Calculated properties

According to PBE0@PBE, a neutral S interstitial in Zn3SSeTe in P3m1 (36-atom cell) has a calculated largest gap near E_F of 1.909 eV and a calculated HOMO-LUMO gap of 1.909 eV.